First-principles data

DFT (r2SCAN) run on Y2Si2O7 (space group P21/m), (012) surface finished: specific surface energy = 1.2 J/m^2
DFT (r2SCAN) run on MnCl2 (space group P-3m1, No. 164), (0001) face finished: specific surface energy = 0.0 J/m^2
DFT (r2SCAN) run on Zr3Zn3O (space group Fd-3m), (311) surface finished: specific surface energy = 1.7 J/m^2
DFT (r2SCAN) run on Ni13Ga9 (space group C2/m), (001) surface, no spin finished: specific surface energy = 1.8 J/m^2
r²SCAN+U run on Ca2Mn3O8 (space group C2/m, No. 12), (2 2 -1) face finished: specific surface energy = 1.3 J/m^2
DFT (r2SCAN) run on HoIn (space group Pm-3m), (111) surface finished: specific surface energy = 1.1 J/m^2
r²SCAN+rVV10 run on HgTeSe2 (space group P21/c, No. 14), (0 0 1) face finished: specific surface energy = 0.3 J/m^2
DFT (r2SCAN) run on Ta3Cr3N (space group Fd-3m, No. 227), (1 1 0) face finished: specific surface energy = 2.8 J/m^2
r²SCAN+rVV10 run on Hf2RuOs (space group Fm-3m), (110) surface finished: specific surface energy = 3.0 J/m^2
DFT (r2SCAN) run on Sc4Ti3O12 (space group P-1, No. 2), (1 0 -4) face finished: specific surface energy = 0.9 J/m^2
r²SCAN+rVV10 run on EuZn5 (space group P6/mmm, No. 191), (30-31) face finished: specific surface energy = 1.3 J/m^2
DFT (r2SCAN) run on CoAs (space group P63/mmc), (20-21) surface finished: specific surface energy = 1.1 J/m^2